Simulation summary

amorphous oxide of In and Ga in the atomic ratio 3:1, O atom (bonded to 4 Ga; 3.19 Å from the defect) at interstitial H (charge +1; as a hydroxyl; nearest metals In at 2.4 Å, Ga at 2.6 Å, In at 2.7 Å, In at 2.9 Å and Ga at 3.2 Å) | HSE06 on r2SCAN geometries (remark: such values missed their lab check; a learned potential made the glass) | quadrupole coupling C_Q of ¹⁷O 2.82 MHz
Ge–Si bond oxidation in GeH2(SiH3)-SiH3 (SiGe cluster model) by aqueous H2SO5, +3 explicit H2O, [preassociated etchant] = 1 M, one-step oxidation | ωB97M-V/SMD//B3LYP-D4 (remark: this method missed its lab check; ωB97M-V's barriers for Ge and SiGe are far above those from measured etch rates) | Gibbs energy barrier at 25 °C (largest rise from the reactants or any minimum reached first) 130.4 kJ/mol | log10 of the Eyring rate per bond in s⁻¹ (25 °C, 1 mol/L of preassociated etchant) -10.1
3C-SiC, As atom occupying a Si lattice site, charge state +1 | r²SCAN | on-site force constant of As (in any direction) 28.6 eV/Å²
polar orthorhombic (Pca21) HfO2 with Sr on 6.25% of the cation sites and compensating vacancies on 3.12% of the O sites, with the dopants filling adjacent cation planes in turn, normal to the polar phase's b axis, stress-free, Hf30Sr2O62 cell, single domain, axis 1 the long one and 3 along the polarization as counted from fluorite | r2SCAN+rVV10 (remark: not checked against measurements) | piezoelectric constant d33 -1.4 pm/V | piezoelectric constant d31 -3.7 pm/V | piezoelectric constant d32 -2.0 pm/V | piezoelectric constant d15 -5.8 pm/V | piezoelectric constant d24 4.6 pm/V | piezoelectric constant d33,f of a clamped film (along c) -3.12 pm/V
the gas-phase dissociation SnH3(NMe2) → SnH2(NMe2) + H | PBE0-D3(BJ)//ωB97X-D3(BJ) (remark: not checked against measurements) | bond dissociation energy at 0 K 2.83 eV
elementary step N2H4* + * → NH2NH* + H* on Mo(110) | RPBE//rev-vdW-DF2 | activation barrier from the adsorbed reactant 0.69 eV | energy of the transition state relative to the gas-phase reactant -0.22 eV
antipolar o-Hf0.5Zr0.5O2 (Pbca) containing 6.25% La and 6.25% Y on a cation basis plus compensating V_O on 3.12% of the O sublattice, fully relaxed, single Hf14Zr14La2Y2O62 SQS | r2SCAN+rVV10 (remark: not checked against measurements) | computed band gap (counting any defect levels) 4.16 eV
Ru (space group No. 194), bound vacancy–fluorine pair, fluorine uptake from HF with H2 evolution, at a site bordered by 3 Ru, counting the cost of creating the vacancy | r²SCAN (remark: not checked against measurements) | solution energy (without zero-point energy) 4.50 eV | solution energy (with zero-point energy) 4.43 eV
SiH3N(C(CH3)(NCH(CH3)2))(CH(CH3)2) adsorbed on the Si-terminated NiSi2(111) surface | r2SCAN+rVV10//rev-vdW-DF2 (remark: the same calculation in rev-vdW-DF2 missed its lab check on binding energies) | harmonic free energy of adsorption at 10 Pa (200 °C) 0.73 eV | harmonic free energy of adsorption at 10 Pa (300 °C) 1.02 eV | harmonic free energy of adsorption at 10 Pa (400 °C) 1.30 eV
monoclinic HfO2 (space group P21/c), interstitial C, charge +2 | r²SCAN (remark: such values missed their lab check) | initial-state O 1s binding-energy shift from the perfect crystal (one atom 1.3 Å from the defect's centre, the lower in value of 2 sorts there) 3.06 eV | initial-state O 1s binding-energy shift from the perfect crystal (one atom 1.3 Å from the defect's centre, the higher in value of 2 sorts there) 3.22 eV | initial-state O 1s binding-energy shift from the perfect crystal (one atom 2.4 Å from the defect's centre) 0.32 eV | initial-state O 1s binding-energy shift from the perfect crystal (one atom 2.5 Å from the defect's centre, the lower in value of 2 sorts there) 0.20 eV | initial-state O 1s binding-energy shift from the perfect crystal (one atom 2.5 Å from the defect's centre, the higher in value of 2 sorts there) 0.39 eV | initial-state O 1s binding-energy shift from the perfect crystal (one atom 2.7 Å from the defect's centre) 0.53 eV
gaseous MoMe3⁻, quintet, anion of: trimethylmolybdenum | B2GP-PLYP-D3(BJ)//ωB97X-D3(BJ) (remark: the triplet is spin-contaminated, so the true gap may differ much; a ground state's spin is unsure) | electronic energy of the triplet relative to the quintet 0.13 eV
corundum (Al2O3), Br atom occupying an O lattice site, defect charge +1, conc. 1E20 cm-3, w/o free-carrier scattering, directional avg. | r2SCAN + T-matrix and Boltzmann transport (remark: this method missed its lab check on dopants that give free carriers; the defect's scattering is probably a little low) | reduction of the lattice thermal conductivity at 300 K 27 % | added thermal resistivity at 300 K 9.5 m K/kW
amorphous InGaZnO4 of low density (5.24 g/cm³), O atom (bonded to 1 In, 1 Ga and 1 Zn; 2.88 Å from the defect) at an O vacancy holding one H (charge -1; as H on metal; the missing O was bonded to 1 In, 1 Ga and 1 Zn; nearest metals Ga at 1.7 Å, Zn at 1.9 Å, Zn at 2.9 Å, In at 3.2 Å and In at 3.6 Å) | r²SCAN (remark: not checked against measurements; a learned potential made the glass; it may ionize in a larger cell; metals trap two of the electrons, and in HSE06 such forms are almost never as stable as charge +1; without the cell's charged background, about 0.2 eV higher per unit of positive charge; with the core hole its sign may differ) | initial-state O 1s binding-energy shift (relative to its element's mean in the defect-free film) -0.08 eV | initial-state O 1s binding-energy shift (relative to the same atom without the defect) 0.08 eV
S-for-Ru substitution at the CSL interface of RuAl(110) and TiN(111) (Ti-terminated), ground-state solute site, one solute per 1.64 nm² of interface, lattice-matched at 13:21 surface cells with a 11.3° twist, TiN strained by 1.7% and -1.2% | r²SCAN (remark: an idealized interface, with no sites tried inside the TiN) | shortest S-Ti distance from the solute 2.40 Å | shortest S-Ru distance from the solute 2.44 Å | shortest S-Al distance from the solute 2.46 Å | shortest S-N distance from the solute 3.28 Å | Bader charge of the S solute -1.58 e | Hirshfeld magnetic moment of the S solute 0.00 μB
beta-Si3N4 (space group P63/m), interstitial N, net spin 1 μB at charge 0 and 0 μB at charge -1, in a metastable form at charge -1 | HSE06 (remark: from an extrapolated curve; such barriers missed their lab check, and real ones can be far lower) | classical capture barrier from the configuration-coordinate curves (hole capture at charge -1) 0.92 eV
SiO2, PKA on the O sublattice, α-quartz prototype, PKA CN = 2 (Si), N = 180 atoms, T = 0 K, v0 along [0.1 0.09 -0.19 1], 54° to a PKA→neighbor bond, impact parameter b = 1.3 Å for Si 1.0 Å downrange, E_PKA = 15.7 eV, single run | r²SCAN (remark: not checked against measurements) | energy stored in the relaxed damage 7.83 eV
zinc- and molybdenum-codoped wurtzite GaN, with 12.5% and 4.17% of cation sites occupied, respectively, fully relaxed, single Ga40Zn6Mo2N48 SQS | r2SCAN+rVV10 (remark: not checked against measurements) | electromechanical coupling kt² 1.6 %
reaction Ni(CH2CHCH2)(Cp)* + O* → Ni(CH2CHCH)(Cp)* + OH* on Ni(111) | rev-vdW-DF2 | C-H distance in the transition state (breaking bond) 1.50 Å | H-O distance in the transition state (forming bond) 1.36 Å | magnitude of the transition state's imaginary frequency (rigid slab) 1482 cm-1 | net Bader charge on the adsorbate in the transition state -0.78 e | zero-point correction to the forward barrier -0.14 eV
bare Cu(111), reaction Hf(NMe2)4 → C8H23HfN4* + H* (by C-H scission; Hf(NMe2)4 = tetrakis(dimethylamido)hafnium) at a full inhibitor layer of HCOOH (bound by HCOOH → CHO2* + ½ H2; 6.7 per nm²), less one molecule per cell,, 1.48 nm² cell | r2SCAN+rVV10 (remark: not checked against measurements; the inhibitors move aside, over an unknown barrier) | reaction energy (from the separated reactants to the adsorbed products) -1.83 eV
[AlF(H2O)5]2+ = [AlF(OH)(H2O)4]+ + H+ (aqueous) | ωB97M-V/SMD//B3LYP-D4 with no outer waters and a literature proton hydration energy (remark: this method missed its lab check; the method's mean absolute error on like measurements is 4.1 log units) | pKa at 25 °C -1.2 | standard Gibbs energy of reaction at 25 °C -7.0 kJ/mol
tetragonal (P42/nmc) ZrO2 with Ge on 6.25% of the cation sites, clamped to the polar phase's (111) plane at -3% biaxial strain, in its own lowest orientation, one quasi-random Zr30Ge2O64 cell | r²SCAN (remark: not checked against measurements; the tetragonal cell is distorted, and is tetragonal only on average) | mean optical permittivity 4.93
NH on IrAl(110) with mixed Al/Ir termination, slab cell with a surface area of 1.02 nm² | r2SCAN+rVV10//rev-vdW-DF2 (remark: not checked against measurements) | mean formation energy per adsorbate (1.0 per nm², against NH3(g) and H2(g)) -0.13 eV | mean formation energy per adsorbate (3.9 per nm², against NH3(g) and H2(g)) -0.15 eV | mean formation energy per adsorbate (5.9 per nm², against NH3(g) and H2(g)) -0.19 eV | mean formation energy per adsorbate (7.8 per nm², against NH3(g) and H2(g)) -0.16 eV
first-order saddle point on the gas-phase protolysis pathway from NbI5 + HCOOH to Nb(HCOO)I4 + HI, on the singlet potential energy surface | ωB97X-D3(BJ) | magnitude of the imaginary frequency 104 cm-1 | total Hirshfeld charge on the first reactant's atoms 0.13 e
ZrO2 (space group P42/nmc), P on Zr's site | HSE06 (remark: this method missed its lab check) | highest stable charge 1 e | lowest stable charge -1 e
self-supporting (001)-cut sheet of tetragonal anatase (I41/amd) TiO2 made up of 6 layers of cations, 2 by 2 cell, each surface having taken up 6 H2O for every 57 Å² | LDA on r2SCAN+rVV10 geometries (remark: not checked against measurements; some molecules are loosely bound and turn easily; sensitive to the arrangement of H) | magnitude of the difference between its faces' vacuum levels 0.09 eV
Ag (space group No. 225), Rh_Ag at the (111) intrinsic stacking fault | PBEsol on r2SCAN geometries (remark: not checked against measurements) | segregation energy (on the site nearest the fault plane, negative if bound) 0.055 eV | segregation energy (on the lowest site near the fault, negative if bound) 0.001 eV
isolated neutral Cr–Ta atom pair, lowest-energy state found, zero impact parameter, as a function of c.m. collision energy | scalar-relativistic Hartree-Fock (remark: not checked against measurements) | distance of closest approach (at 300 eV) 0.838 Å | distance of closest approach (at 1000 eV) 0.627 Å | distance of closest approach (at 3000 eV) 0.4521 Å
diamond cubic Si (space group Fd-3m), interstitial Mg, charge +2, Td symmetry, atom: the defect's Mg, with 10 Si as neighbours | RPBE at r2SCAN's lattice | single-atom (Einstein) wavenumber (stiffest axis, with all other atoms held, 64-site cell, one k-point) 316 cm-1
MoSi2 (space group No. 139), C11b-type structure, uniaxially strained normal to (100), without Poisson contraction | r²SCAN | volume change (at 1.2% tensile strain) 1.2 % | volume change (at 3% tensile strain) 3.0 % | volume change (at 6% tensile strain) 6.0 % | volume change (at 9% tensile strain) 9.0 % | volume change (at 12% tensile strain) 12.0 % | volume change (at 15% tensile strain) 15.0 %
gas-phase reaction InEt3 + HF → InEt2F + C2H6 | ωB97M-V//PBE0-D3(BJ) (remark: not checked against measurements; the reactants first form a complex; the barrier from the reactants' complex may be much higher) | activation enthalpy at 298 K (one step, from separated reactants) -5.3 kJ/mol | Gibbs energy of activation at 298 K and 1 bar (one step, from separated reactants) 39 kJ/mol | Gibbs energy of activation at 500 K and 1 bar (one step, from separated reactants) 69 kJ/mol | Gibbs energy of activation at 700 K and 1 bar (one step, from separated reactants) 99 kJ/mol
elementary step CH2C(O)CHC(CH2)O* + * → CH2C(O)CHC(CH)O* + H* on Co(0001) | harmonic transition-state theory on r2SCAN+rVV10//rev-vdW-DF2 (remark: the same calculation in rev-vdW-DF2 missed its lab check on barriers; its magnetic state may differ from rev-vdW-DF2's) | log10 of the backward rate constant in s⁻¹ (300 °C, per site at unit coverages) 6.1
fluorinated β-Ga2O3 (010) surface with an F coverage of 11.6 nm⁻², top Ga atom (originally bonded to 3 F and 2 O) carrying 1 THF, 1.37 nm² slab cell | r2SCAN+rVV10 (remark: the surface is metastable, as it has a lower form) | Bader charge of the Ga atom 2.11 e | total Bader charge of the ligands 0.15 e | outward displacement of the Ga atom 0.16 Å | length of the Ga atom's shortest bond to the surface 1.89 Å | number of the Ga atom's remaining bonds to the surface 5